Simulation summary

ordered Ta0.2Nb0.8C (C2/m, monoclinic) was studied in r²SCAN, where its mean C-site bond distance (CN = 6) equals 2.240 Å.
Within r²SCAN, WC2SiO8 (Pm, monoclinic) is found to have a mean C-site bond distance (CN = 6) of 1.991 Å.